DFT results

Formula & Method & Closest Sn-Br separation between the central atom and its ligands [angstrom] & Largest Sn-Br separation between central Sn and a ligand Br [angstrom] & q_IAO of the central Sn [e] & net Bader charge on the Sn center [e] & M···M distance (M = central atom) [angstrom] \\
\hline
gaseous [SnBr2]2 & PBE0-D3(BJ) & 2.530 & 2.787 & 0.61 & 1.11 & 3.743 \\